Calculated properties

monoclinic Ga2O3 (β phase, C2/m) with a substitutional Ge density of 9.5×10²⁰/cm³ (2.5% of the Ga lattice sites), ordered array of neutral impurities, 4 nearest-neighbor O, pure host's r2SCAN lattice, local symmetry C_s, spin-orbit coupling neglected by HSE06 on r2SCAN geometries (remark: not checked against measurements) → calculated band gap of the pristine host 4.151 eV
P-site-doped InP (F-43m) with 6.1×10²⁰ Se atoms per cm³ (3.12% of that sublattice), periodically arranged neutral impurities, cell dimensions from r2SCAN+rVV10 for the undoped crystal, no spin-orbit interaction by TASK on r2SCAN geometries (remark: not checked against measurements) → calculated band gap of the pristine host 1.814 eV
4H-SiC (P63mc) with Ga on 1.56% of the C sites (7.6×10²⁰ cm⁻³), periodic array of neutral dopants, site beside 4 Si (hexagonal), at the undoped r2SCAN lattice, site symmetry 3m, no spin-orbit coupling by r²SCAN (remark: not checked against measurements) → calculated band gap of the pristine host 2.605 eV
ZnO:Sr (P63mc, [Sr] = 1.2×10²¹ cm⁻³, 2.78% of Zn sites), neutral dopants in a periodic supercell, undoped r2SCAN lattice parameters, without SOC by r²SCAN (remark: not checked against measurements) → calculated band gap of the pristine host 1.232 eV, calculated HOMO–LUMO gap of the doped supercell over the sampled k-points 1.308 eV
Ga-site-doped GaAs (F-43m) with 3.4×10²⁰ Mg atoms per cm³ (1.56% of that sublattice), neutral dopants in a periodic supercell, undoped r2SCAN lattice parameters, without SOC by r²SCAN (remark: not checked against measurements) → calculated band gap of the pristine host 0.925 eV
β-Ga2O3 (C2/m) with Sc on 8.33% of the Ga sites (3.2×10²¹ cm⁻³), periodic array of neutral dopants, site beside 6 O, at the undoped r2SCAN lattice, no spin-orbit coupling by r²SCAN (remark: not checked against measurements) → calculated band gap of the pristine host 2.965 eV, calculated HOMO–LUMO gap of the doped supercell over the sampled k-points 3.280 eV
GaAs (F-43m) with Sn on 3.7% of the Ga sites (8.1×10²⁰ cm⁻³), periodic array of neutral dopants, at the undoped r2SCAN lattice, no spin-orbit coupling by LAK on r2SCAN geometries (remark: not checked against measurements) → calculated band gap of the pristine host 1.412 eV
SnO2 (P42/mnm) with Ce on 6.25% of the Sn sites (1.7×10²¹ cm⁻³), periodic array of neutral dopants, at the undoped r2SCAN lattice, no spin-orbit coupling by r²SCAN (remark: not checked against measurements) → calculated band gap of the pristine host 1.787 eV, calculated HOMO–LUMO gap of the doped supercell over the sampled k-points 2.175 eV
Zr-substituted R3m InGaZnO4 (Zn-site fraction 6.25%, dopant density 7.7×10²⁰ cm⁻³), periodically doped crystal, Ga and Zn segregated by layer, neutral dopants, cell held at the pristine r2SCAN size and shape, no spin-orbit interaction by LAK on r2SCAN geometries (remark: not checked against measurements) → calculated band gap of the pristine host 1.978 eV
heavily Sn-doped Si3Ge (P-4m2) with 6.25% substitution on the Ge sublattice (7.5×10²⁰ cm⁻³), neutral dopants arranged periodically in an ordered alloy, fixed undoped r2SCAN cell, without spin-orbit interaction by r²SCAN (remark: not checked against measurements) → calculated band gap of the pristine host 0.553 eV, calculated HOMO–LUMO gap of the doped supercell over the sampled k-points 0.523 eV
ZnO (space group P63mc) with 1.39% Sn occupancy of the Zn sites (5.9×10²⁰ Sn atoms per cm³), neutral dopants in a periodic supercell, undoped r2SCAN lattice parameters, without SOC by LAK on r2SCAN geometries (remark: not checked against measurements) → calculated band gap of the pristine host 1.463 eV
β-Ga2O3 (C2/m) with substitutional Br_O at a concentration of 3.2×10²¹ cm⁻³ (5.56% of O sites), periodic array of neutral dopants, site beside 3 Ga (1 of them tetrahedral), at the undoped r2SCAN lattice, no spin-orbit coupling by HSE06 on r2SCAN geometries (remark: not checked against measurements) → calculated band gap of the pristine host 4.151 eV
Ge-site-doped SiGe (F-43m) with 7.3×10²⁰ N atoms per cm³ (3.12% of that sublattice), ordered alloy at its undoped r2SCAN lattice constants, regularly spaced neutral dopants with local 3m symmetry, without spin-orbit effects by HSE06 on r2SCAN geometries (remark: not checked against measurements) → calculated band gap of the pristine host 1.091 eV, calculated HOMO–LUMO gap of the doped supercell over the sampled k-points 0.492 eV
cubic SiC (3C, F-43m) doped with 4.5×10²⁰ cm⁻³ B (0.926% of the Si sites), neutral dopants in a periodic supercell, undoped r2SCAN lattice parameters, without SOC by r²SCAN (remark: not checked against measurements) → calculated band gap of the pristine host 1.720 eV
phosphorus-doped 2H-WSe2 (P63/mmc) at a doping level of 5.0×10²⁰ atoms/cm³ (1.56% Se-site substitution), bulk layered host at its undoped r2SCAN+rVV10 lattice constants, regularly spaced neutral dopants, without spin-orbit effects by TASK on r2SCAN+rVV10 geometries (remark: not checked against measurements) → calculated band gap of the pristine host 1.395 eV
InAs (F-43m) with O on 3.7% of the As sites (6.6×10²⁰ cm⁻³), periodic array of neutral dopants, at the undoped r2SCAN+rVV10 lattice, no spin-orbit coupling by LAK on r2SCAN geometries (remark: not checked against measurements) → calculated band gap of the pristine host 0.592 eV
ZnO (space group P63mc) with 2.08% Sn occupancy of the Zn sites (8.8×10²⁰ Sn atoms per cm³), neutral dopants in a periodic supercell, undoped r2SCAN lattice parameters, without SOC by HSE06 on r2SCAN geometries (remark: not checked against measurements) → calculated band gap of the pristine host 2.513 eV, calculated HOMO–LUMO gap of the doped supercell over the sampled k-points 1.023 eV
Ge (Fd-3m) doped with 1.85 at.% substitutional Sb (8.1×10²⁰ cm⁻³), periodic dopants in the neutral charge state, undoped r2SCAN lattice vectors, spin-orbit effects omitted, bottom of the conduction band taken at L by TASK on r2SCAN geometries (remark: not checked against measurements; the band edge that is followed isn't the host's outermost in this method) → calculated band gap of the pristine host 0.785 eV
SnO2:Br (P42/mnm, 2.08% of the O sublattice, [Br] = 1.1×10²¹ cm⁻³), periodic array of neutral dopants, at the undoped r2SCAN lattice, site symmetry m, no spin-orbit coupling by HSE06 on r2SCAN geometries (remark: not checked against measurements) → calculated band gap of the pristine host 2.828 eV
Si3Ge (P-4m2) with 4.17% of the Si atoms replaced by P (1.5×10²¹ cm⁻³), ordered alloy, periodic array of neutral dopants, site beside 4 Si, at the undoped r2SCAN lattice, site symmetry -42m, no spin-orbit coupling by HSE06 on r2SCAN geometries (remark: not checked against measurements) → calculated band gap of the pristine host 0.905 eV
3C-SiC crystal (F-43m) with 1.8×10²¹ tin atoms per cubic centimeter incorporated on 3.7% of its carbon sites, neutral dopants in a periodic supercell, undoped r2SCAN lattice parameters, without SOC by TASK on r2SCAN geometries (remark: not checked against measurements) → calculated band gap of the pristine host 1.990 eV, calculated HOMO–LUMO gap of the doped supercell over the sampled k-points 0.338 eV
Sn-substituted R3m InGaZnO4 (Ga-site fraction 4%, dopant density 4.9×10²⁰ cm⁻³), periodically doped crystal, Ga and Zn segregated by layer, neutral dopants, cell held at the pristine r2SCAN size and shape, no spin-orbit interaction by LAK on r2SCAN geometries (remark: not checked against measurements) → calculated band gap of the pristine host 1.980 eV
β-Ga2O3 (C2/m) with Ti on 4.17% of the Ga sites (1.6×10²¹ cm⁻³), periodic array of neutral dopants, site beside 6 O, at the undoped r2SCAN lattice, site symmetry m, no spin-orbit coupling by HSE06 on r2SCAN geometries (remark: not checked against measurements) → calculated band gap of the pristine host 4.149 eV
3C-SiC crystal (F-43m) with 3.0×10²¹ gallium atoms per cubic centimeter incorporated on 6.25% of its carbon sites, neutral dopants in a periodic supercell, undoped r2SCAN lattice parameters, without SOC by HSE06 on r2SCAN geometries (remark: not checked against measurements) → calculated band gap of the pristine host 2.223 eV
β-Ga2O3 (C2/m) with substitutional In_Ga at a concentration of 3.2×10²¹ cm⁻³ (8.33% of Ga sites), ordered neutral dopants, site CN = 6 (O neighbors), undoped-host lattice (r2SCAN), w/o SOC by r²SCAN (remark: not checked against measurements) → calculated band gap of the pristine host 2.965 eV, calculated HOMO–LUMO gap of the doped supercell over the sampled k-points 3.019 eV
Si3Ge (P-4m2) with Sn on 4.17% of the Si sites (1.5×10²¹ cm⁻³), ordered alloy, periodic array of neutral dopants, site beside 2 Si and 2 Ge, at the undoped r2SCAN lattice, site symmetry mm2, no spin-orbit coupling by HSE06 on r2SCAN geometries (remark: not checked against measurements) → calculated band gap of the pristine host 0.905 eV
Si3Ge (space group P-4m2) with 4.17% of the Si atoms replaced by Al (1.5×10²¹ cm⁻³), ordered alloy, periodic array of neutral dopants, site beside 2 Si and 2 Ge, at the undoped r2SCAN lattice, site symmetry mm2, no spin-orbit coupling by LAK on r2SCAN geometries (remark: not checked against measurements) → calculated band gap of the pristine host 0.929 eV
InAs (F-43m) with 6.25% of the As atoms replaced by Bi (1.1×10²¹ cm⁻³), periodically arranged neutral impurities, cell dimensions from r2SCAN+rVV10 for the undoped crystal, no spin-orbit interaction by LAK on r2SCAN geometries (remark: not checked against measurements) → calculated band gap of the pristine host 0.589 eV, calculated HOMO–LUMO gap of the doped supercell over the sampled k-points 0.487 eV
Ge-site-doped SiGe (F-43m) with 7.3×10²⁰ In atoms per cm³ (3.12% of that sublattice), neutral dopants arranged periodically in an ordered alloy, fixed undoped r2SCAN cell, without spin-orbit interaction by LAK on r2SCAN geometries (remark: not checked against measurements) → calculated band gap of the pristine host 1.112 eV
3C-SiC crystal (F-43m) with 1.8×10²¹ tellurium atoms per cubic centimeter incorporated on 3.7% of its carbon sites, neutral dopants in a periodic supercell, undoped r2SCAN lattice parameters, without SOC by HSE06 on r2SCAN geometries (remark: not checked against measurements) → calculated band gap of the pristine host 2.224 eV
4H-SiC (P63mc) with Te on 2.78% of the C sites (1.3×10²¹ cm⁻³), periodic array of neutral dopants, site beside 4 Si (hexagonal), at the undoped r2SCAN lattice, site symmetry m, no spin-orbit coupling by HSE06 on r2SCAN geometries (remark: not checked against measurements) → calculated band gap of the pristine host 3.137 eV
Nb-doped In2O3 (Ia-3, 6.25% of In sites substituted, 1.9×10²¹ cm⁻³), neutral dopants periodically arranged on sites of symmetry 2 with 6-fold oxygen coordination, undoped lattice constants from r2SCAN, SOC omitted by TASK on r2SCAN geometries (remark: not checked against measurements) → calculated band gap of the pristine host 2.665 eV